First-principles data

one-shot HSE06 on r²SCAN+rVV10 orbitals and geometries run on a free-standing (001) film of 6 cation layers cut from tetragonal (P42/nmc) Hf0.5Zr0.5O2, indexed on a 3.6 × 3.6 × 5.2 Å cell, Hf and Zr in alternate planes, with 2 × (O added as a peroxide) on each face per 26 Å² cell (remark: not checked against measurements; it may have no barrier to the lower form; only metastable) finished: surface energy σ (mean of both faces, relative to the crystal and free O2 at 0 K) = 1.95 J m⁻², energy measured from the monoclinic (P21/c) bulk and a reservoir of free O2 at 0 K = 645.7 meV per cation